compound, case, functional, remark, "segregation energy at the most favorable site relative to the corresponding bulk NiSi site, negative if segregating [eV]"
Al on the Ni site at the (101) twin boundary in MnP-type NiSi, boundary loaded with 0.99 solute atoms per nm², RPBE, not checked against measurements; a lower structure may exist, -1.46